Computed values

Calculations on a slab model of the monoclinic HfO$_2$ (111) surface (P21/c, free-standing, 5 cation layers) (O → NH substitution, 4 per 49 Å² on each side) with r²SCAN+rVV10 (remark: not checked against measurements) yield an out-of-plane distance between metal-ion layers 1 and 2, numbered from each free surface and averaged over the two of 2.771 Å and an out-of-plane distance between metal-ion layers 2 and 3, numbered from each free surface and averaged over the two of 2.811 Å. Calculations on Er on Si's site in diamond cubic Si (Fd-3m) (charge -1, Er relaxed off the site, no free-carrier scattering, 1e20 defects/cm³) with PBEsol (partly with r²SCAN force constants) + T-matrix and Boltzmann transport (remark: the same calculation in r2SCAN missed its lab check on dopants that give free carriers; from a small supercell, whose images affect the defect strongly; rough, as it relaxed to another structure than r2SCAN's; that move may be an artifact of one k-point; rough, as its distortion may be an artifact of one k-point) yield an avg. phonon-defect scattering rate (ΔM only, f = 1 THz) of 1.1 ns⁻¹, an avg. phonon-defect scattering rate (ΔM only, f = 1.5 THz) of 10 ns⁻¹, an avg. phonon-defect scattering rate (ΔM only, f = 2 THz) of 140 ns⁻¹, an avg. phonon-defect scattering rate (ΔM only, f = 3 THz) of 90 ns⁻¹, an avg. phonon-defect scattering rate (ΔM only, f = 4 THz) of 51 ns⁻¹ and an avg. phonon-defect scattering rate (ΔM only, f = 6 THz) of 57 ns⁻¹. With DD-PBE0 on HSE06 geometries, we obtain for interstitial gallium (Ga$_{i}$) in zinc-blende GaP (F-43m) (charge +2, spin 1/2, about Td symmetry, nucleus: Ga with 4 P at 2.34 to 2.45 Å, 4.86 Å from the atom with the most spin, mean of 4 alike) (remark: the isotropic part lacks core polarization) an isotropic hyperfine parameter a(⁶⁹Ga) of 168 MHz and a ⁶⁹Ga anisotropic hyperfine parameter b (A∥ = a + 2b) of 16.8 MHz. Calculations on the reaction MoOCl4(g) + 4 SiHCl3(g) + 3 H2(g) → MoSi2(s) + SiCl4(g) + SiCl3OH(g) + 9 HCl(g) with ωB97M-V with measured sublimation enthalpies and rev-vdW-DF2's formation energy of the solid (remark: this method missed its lab check) yield a Δ$_r$H(298 K) of 0.15 eV. Calculations on layered hexagonal phase of ZnO with a magnesium cation fraction of 4.17%, constrained to stay flat (no applied stress, one SQS realization with cell contents Zn$_{46}$Mg$_2$O$_{48}$) with HSE06 on r²SCAN+rVV10 geometries (remark: this method missed its lab check) yield a computed band gap (counting any defect levels) of 2.8 eV. With transition-state theory on rev-vdW-DF2//r²SCAN+rVV10, we obtain for the reaction Mo(PhEt)2 → C16H19Mo* + H* (by C-H scission; Mo(PhEt)2 = bis(ethylbenzene)molybdenum) at a full inhibitor layer of butylphosphonic acid (bound by BuPO3H2 → PC4H10O3* + ½ H2; 5.4 per nm²) on bare W(110) slab (1.48 nm² supercell, gas pressure 10 Pa) (remark: not checked against measurements; from a constrained structure, not a true saddle; with estimated vibrations) a log10 of the first-order rate constant for reaction of the adsorbed species, in s⁻¹, at 250 °C of -56.4. With r2SCAN meta-GGA, we obtain for an In atom (bonded to 5 O; 3.26 Å from the defect) at interstitial H (charge -1; as H on metal; nearest metals In at 1.8 Å, In at 2.0 Å, In at 3.3 Å, Zn at 3.4 Å and Ga at 3.4 Å) in low-density a-InGaZnO$_4$ (ρ = 5.53 g/cm³) (remark: not checked against measurements; a learned potential made the glass; usually not the lowest form at this charge; without the cell's charged background, about 0.2 eV higher per unit of positive charge; with the core hole its sign may differ) an initial-state In 1s core-level shift (CLS) from the mean In binding energy in the defect-free film of -0.05 eV and a ΔE$_B$(In 1s, initial state) with respect to the same site in the defect-free cell of 0.00 eV. With PW6B95-D3(BJ)//ωB97X-D3(BJ), we obtain for the RuCl(CO)3···SiH3Cl product complex formed by gas-phase abstraction from RuCl2(CO)3 by SiH3 (doublet) (remark: not checked against measurements) a 298 K enthalpy referenced to the isolated reactants of -202.7 kJ mol⁻¹. With ωB97X-D3(BJ), we obtain for gaseous CrBr⁺ (quintet, cation of: chromium monobromide) a Cr–Br separation of 2.256 Å. With HSE06-D3(BJ)//r²SCAN+rVV10, we obtain for an inhibitor layer of (dimethylamino)trimethylsilane (bound by SiMe3(NMe2) + H* → SiC3H9* + C2H7N) on amorphous SiO2 with 4.1 OH per nm² (1.45 nm² cell) (remark: r2SCAN+rVV10 missed its lab check on layers' densities and losses; one patch of a glass that a learned potential made; the slab has a lower form) a θ$_{sat}$, until sites run out or further molecules gain over 0.5 eV less than the first of 2.8 molecules per nm². Calculations on the reaction between adsorbed IrCl(CO)$_3$ and one hydrogen adatom yielding surface-bound Ir(CO)$_3$ and HCl on the Si-terminated (011) face of IrSi (axes chosen so that b < a < c) with rev-vdW-DF2 (remark: this method missed its lab check; the barrier may be too low, as DFT didn't follow the whole path; a much lower path may exist) yield an activation energy relative to the separately adsorbed reactants of 1.34 eV. With r²SCAN+rVV10, we obtain for tetragonal (P42/nmc) Hf0.5Zr0.5O2 with La on 6.25% of the cation sites and Ta on 6.25% of the cation sites (clamped to the polar phase's (001) plane at -2% biaxial strain, in its own lowest orientation, one quasi-random Hf14Zr14La2Ta2O64 cell) (remark: not checked against measurements) a minimum pseudocubic lattice parameter of 4.977 Å, an intermediate edge length of the pseudocubic cell of 5.167 Å and a longest cell edge in the pseudocubic setting of 5.235 Å. With HSE06 hybrid DFT, we obtain for Cu on C's site in C (Fd-3m) (net spin 2 μB at charge -1 and 1 μB at charge -2) (remark: the carrier changes its orbital on the way; from an extrapolated curve; such barriers missed their lab check, and real ones can be far lower) a ΔE$_b$ for electron capture, q = -1 (classical, from potential energy curves along the configuration coordinate) of 2.11 eV. Calculations on the gas-phase bond fission of SiHF$_2$I yielding SiHF$_2$ + I with B2GP-PLYP-D3(BJ)//ωB97X-D3(BJ) (remark: not checked against measurements) yield a BDE at 0 K of 3.31 eV. Calculations on an In atom (bonded to 5 O at 2.03 to 2.31 Å; 3.1 Å from the defect's centre; 2.4 Å into the amorphous InGa3Zn2O8 from the interface) at an O vacancy with added 2 H (charge +4; 0.7 Å into the amorphous InGa3Zn2O8 from the interface) in a stack of amorphous Al2O3 on amorphous InGa3Zn2O8 with PBEsol ΔSCF on HSE06 geometries (remark: atoms' shifts narrowly missed their lab check; one small model of the interface; includes a wider rearrangement of the stack; the passivant doesn't stay bonded at the defect) yield an In 3d core-level shift (CLS) referenced to the same atom in the defect-free cell of 0.83 eV, an initial-state component of the In 3d CLS vs. the same atom in the defect-free cell of 0.92 eV and a final-state relaxation contribution to the In 3d BE shift vs. the same atom with no defect of -0.09 eV. With detailed balance with unit sticking on optB88-vdW//rev-vdW-DF2, we obtain for TiF4 adsorbed on Si-terminated C54-TiSi2(111) (remark: the same calculation in rev-vdW-DF2 missed its lab check on binding energies) a common logarithm of the desorption rate coefficient k$_{des}$ in s⁻¹ at 200 °C of 12.2, a common logarithm of the desorption rate coefficient k$_{des}$ in s⁻¹ at 300 °C of 12.6 and a common logarithm of the desorption rate coefficient k$_{des}$ in s⁻¹ at 400 °C of 12.8. With CCSD(T)//ωB97X-D3(BJ), we obtain for the gas-phase reaction CH3CH2SH + cyclo[NHSiH2NHSiH2] → CH3CH2SSiH2NHSiH2NH2 (second reactant: a molecular model of a silazane ring of two Si; surface modeled: silicon nitride) (remark: not checked against measurements; a structure keeps a stray imaginary mode) an enthalpy of reaction at 298 K of -89.8 kJ mol⁻¹. Calculations on the reaction H2* → 2 H* on Ru(0001) precovered with 2.9 tmm per nm² (1.02 nm² cell, tmm: trimethylenemethane) with RPBE//rev-vdW-DF2 (remark: not checked against measurements; an adsorbed state may be short-lived) yield a Δ$_r$E for separately adsorbed species of -0.48 eV. With HSE06 on r²SCAN geometries, we obtain for an In atom (neighbours O at 2.01, 2.07, 2.09, 2.13 and 2.61 Å; nearest metal In at 3.33 Å; 2.3 Å from the defect) at an O vacancy (charge +1; the missing O was bonded to 4 In; nearest metals In at 1.9 Å, In at 2.2 Å, In at 2.3 Å, In at 2.6 Å and In at 3.6 Å) in amorphous-phase In$_2$O$_3$ (remark: not checked against measurements; a learned potential made the glass; it may ionize in a larger cell; this method's Ga and In couplings were 30 to 70% too small in two measured radicals; the isotropic part lacks core polarization; this form is never the stable one in HSE06) an A$_{iso}$(¹¹⁵In) of 164 MHz, a principal hyperfine parameter A$_{ii}$ of ¹¹⁵In (smallest in magnitude) of 156 MHz, an A$_{mid}$(¹¹⁵In) (hyperfine principal value of intermediate magnitude) of 158 MHz and a principal ¹¹⁵In hyperfine coupling constant of greatest magnitude of 179 MHz. Calculations on clean ZrN(100) with adsorbed SiCl$_4$ (coverage 0.73 per nm², reacted: split into SiCl3 (on Zr) and Cl (on Zr), 1 Si-Cl bond opened) with vdW-DF2 (remark: the same calculation in r2SCAN+rVV10 missed its lab check; other products may be lower) yield a ΔE$_{ads}$, reactive, from the gas phase (exothermic < 0) of -4.02 eV. Calculations on an O atom (bonded to 1 Nb at 2.04 Å and 3 Mo at 2.09 to 2.16 Å; bonded to the added Nb; 1.3 Å outside the electrode's outer plane) at Nb on Al's site (2.1 Å into the amorphous Al2O3 from the electrode's outer plane) in a stack of sandwich of non-crystalline Al$_2$O$_3$ between molybdenum (110) slabs enriched in oxygen by 6.2 atoms per nm² with LAK ΔSCF on r²SCAN geometries (remark: atoms' shifts narrowly missed their lab check; one small model of the interface; the stack has a lower, rebuilt form) yield an O 1s core-level shift (CLS) referenced to the same atom in the defect-free cell of 0.19 eV. With HSE06 on r²SCAN geometries, we obtain for an O atom (bonded to 2 In and 2 Ga at 2.00 to 2.19 Å) in amorphous In-Ga oxide (In:Ga = 2:1) (defect-free, quenched sample 2) (remark: such values missed their lab check; a learned potential made the glass) a ¹⁷O quadrupolar coupling constant C_Q of -2.60 MHz. With r2SCAN meta-GGA, we obtain for NiAl intermetallic (Pm-3m) ((100) biaxial tension, equal in-plane strains, zero out-of-plane normal stress) a small-strain biaxial modulus of 193 GPa. With r²SCAN+rVV10, we obtain for ZrO$_2$ in the tetragonal P42/nmc structure with Tb replacing 6.25% of the cations, charge-balanced by vacancies on 1.56% of the O sites (no applied stress, one SQS realization with cell contents Zr$_{30}$Tb$_2$O$_{63}$) a volume/cation of 33.77 Å^3. Calculations on Mg and Mo co-doped wurtzite AlN (6.25% and 2.08% of cation sites, respectively) (no applied stress, one SQS realization with cell contents Al$_{44}$Mg$_3$MoN$_{48}$) with DFT-LDA (remark: the same calculation in r2SCAN+rVV10 missed its lab check) yield an electromechanical coupling coefficient k_t² of 10.1 %. With r²SCAN+rVV10 with HSE06 band edges, we obtain for nitrogen replacing tellurium (NTe) in alpha-Sb$_2$Te$_3$ (Wyckoff position 6c, 3-fold coordinated by Sb, mean distance 3.00 Å, elemental reservoirs) (remark: an unsure finite-size correction; not checked against measurements) a formation energy (E$_F$ = E$_g$/2) of 1.98 eV and a most stable charge state with the Fermi level at midgap of -1 e. With CCSD(T)//PBE0-D3(BJ), we obtain for the gas-phase reaction Ga(NEtMe)3 → Ga(NHMe)(NEtMe)2 + C2H4 (remark: not checked against measurements) an enthalpy of activation, ΔH‡, at T = 298 K for one step of 266.6 kJ mol⁻¹. With transition-state theory on PBE0-D3(BJ), we obtain for the gas-phase reaction Nb(NEt2)5 + H2O → Nb(NEt2)4(OH) + HNEt2 (remark: not checked against measurements; the barrier from the reactants' complex may be much higher) a log10 of the pseudo-first-order rate coefficient (s⁻¹) at 200 °C under 100 Pa of the co-reactant of 0.4, a log10 of the pseudo-first-order rate coefficient (s⁻¹) at 300 °C under 100 Pa of the co-reactant of 0.7 and a log10 of the pseudo-first-order rate coefficient (s⁻¹) at 400 °C under 100 Pa of the co-reactant of 0.9. Calculations on an In atom (bonded to 6 O at 2.09 to 2.30 Å) in amorphous In-Ga-Zn oxide (In:Ga:Zn = 10:1:1) (defect-free, quenched sample 3) with r²SCAN with semicore states (remark: such values missed their lab check, which had only other elements; a learned potential made the glass) yield a ¹¹⁵In nuclear quadrupole coupling constant (C_Q) of 204 MHz. With HSE06 ΔSCF on r²SCAN geometries, we obtain for a Zn atom (neighbours O at 1.88, 1.91, 1.94 and 2.12 Å; nearest metal Ga at 2.88 Å; 2.39 Å from the defect) at interstitial H (charge +1; as a hydroxyl; nearest metals Zn at 2.4 Å, Zn at 2.4 Å, In at 2.7 Å, In at 2.8 Å and In at 2.8 Å) in In-Ga-Zn oxide (amorphous, 2:1:3 metal atomic ratio) (remark: not checked against measurements; a learned potential made the glass; without the cell's charged background, about 0.2 eV higher per unit of positive charge) a ΔE$_B$(Zn 2p) with respect to the pristine-film Zn average of 0.11 eV. With ωB97M-V//ωB97X-D3(BJ), we obtain for gaseous InMe(OPh) (name: methyl(phenoxo)indium) (remark: not checked against measurements) an EA_ad of 2.23 eV. With HSE06 on r²SCAN geometries, we obtain for a Zn atom (neighbours O at 1.94, 1.98, 2.10, 2.10 and 2.36 Å; nearest metal Ga at 2.81 Å; 7.09 Å from the defect) at an O vacancy holding one H (charge 0; as H on metal; the missing O was bonded to 3 Ga; nearest metals Ga at 1.7 Å, Ga at 1.8 Å, Ga at 2.4 Å, Ga at 3.4 Å and Ga at 3.7 Å) in amorphous Ga-Zn mixed oxide with a molar Ga-to-Zn ratio of 5:1 (remark: not checked against measurements; a learned potential made the glass; the isotropic part lacks core polarization; this form is never the stable one in HSE06) a ⁶⁷Zn Fermi contact coupling constant of 6.6 MHz, a smallest-magnitude principal value of the ⁶⁷Zn hyperfine tensor of 5.7 MHz, a principal value of A(⁶⁷Zn) with the second-largest magnitude of 5.9 MHz and a ⁶⁷Zn hyperfine coupling A$_{zz}$ (largest-magnitude principal value) of 8.0 MHz.